First-principles data

Calculations on YAlCO [P63mc] (temperature: 600 K) with DFT-r2SCAN yield a phonon thermal conductivity of 8.9 W/m-K, a monoisotopic lattice thermal conductivity of 8.9 W/m-K, a lattice thermal conductivity κL for 100 nm grains of 5.9 W/m-K, a lattice heat diffusivity of 3.1 mm²/s, a volumetric heat capacity at constant volume of 2.86 MJ/(m³ K) and a mode-heat-capacity-weighted average anharmonic linewidth as a percentage of frequency of 3.0.
Calculations on conduction electrons in GeSi3O8 [P3221] with HSE06 with spin–orbit coupling yield a 300 K Seebeck coefficient when doped to 1e+18 carriers per cubic centimeter of -412 uV/K, a 300 K Seebeck coefficient when doped to 1e+19 carriers per cubic centimeter of -220 uV/K and a 300 K Seebeck coefficient when doped to 1e+20 carriers per cubic centimeter of -72 uV/K.
With DFT-r2SCAN, we obtain for B2 WMo a dν/dP of the highest-wavenumber mode of 1.5 cm-1/GPa, a mode gamma of the highest-energy phonon of 2.36, a lowest mode gamma of vibrations at 50 cm-1 or higher of 2.36 and a B of 299 GPa.
Calculations on CmHCl2 [R3m] (temperature: 600 K) with r2SCAN+rVV10 yield a median vg of heat-carrying phonons along the κ_max direction of 2.0 km/s and a τ_median of heat carriers along the axis of largest κ of 6.4 ps.
Calculations on YPt2In [P63/mmc] with DFT-r2SCAN yield a resistivity at room temperature with current parallel to a of 21 μΩ cm and a c-axis resistivity at room temperature of 29 μΩ cm.
Calculations on La4N2S3 [Pnnm] with r2SCAN with spin–orbit coupling yield an undoped conductivity σ along lattice vector a divided by scattering time τ at 900 K of 0.0018 ×10¹⁸ per Ω m s, an intrinsic σ/τ along b at 900 K of 0.00048 ×10¹⁸ per Ω m s and a c-axis electrical conductivity per relaxation time σ/τ of the undoped material at 900 K of 0.0015 ×10¹⁸ per Ω m s.
Calculations on epsilon-In2S3 with r2SCAN with spin–orbit coupling (remark: The undoped crystal's own electrons and holes change the coefficient by 10 μV/K or more up to 10¹⁸ per cm³ at 900 K, and the second set's often at heavier doping and lower temperature too. Those values hang on the gap, and on giving electrons and holes the same relaxation time. r2SCAN usually makes a gap too narrow. HSE06 gives these bands a gap of 1.40 eV) yield a ratio of electrical conductivity to relaxation time at 600 K without doping of 0.00053 ×10¹⁸ per Ω m s and a ratio of electrical conductivity to relaxation time at 900 K without doping of 0.026 ×10¹⁸ per Ω m s.
Calculations on Zn3CoFe8O16 (zinc cobalt iron oxide) [P-4m2] (temperature: 600 K) with r2SCAN+U yield a lattice thermal conductivity κL in the a direction of 8.8 W/m-K, a κL along b of 8.8 W/m-K and a c-axis lattice thermal conductivity of 8.9 W/m-K.